DFT results

r²SCAN gives Co2MnSb in Fm-3m (constrained to the Co2MnGa lattice) a theoretical band-gap energy of 0.00 eV.